DFT results

## clean Ru(0001) versus OH/NH-terminated β-Si3N4(0001) (6.0 and 6.0 nm⁻², respectively), initial uptake of bis(ethylcyclopentadienyl)ruthenium after the inhibitor acetylacetone (enol) (100 Pa; a layer with a one-molecule gap in each cell wherever it stays), at 10 Pa precursor
transition-state theory on rev-vdW-DF2//r2SCAN+rVV10 (no better than guessing on published processes) results
remark: this method missed its lab check on sticking probabilities; first steps on ideal surfaces, not a film's selectivity; the slab has a lower form; this approach missed its lab check on selectivity; uptake on Ru(0001) may be too high
log₁₀ of the uptake selectivity ratio, Ru(0001) over hydroxylated Si3N4, at 150 °C: 20.7
log₁₀ of the uptake selectivity ratio, Ru(0001) over hydroxylated Si3N4, at 250 °C: 15.5
log₁₀ of the uptake selectivity ratio, Ru(0001) over hydroxylated Si3N4, at 350 °C: 12.0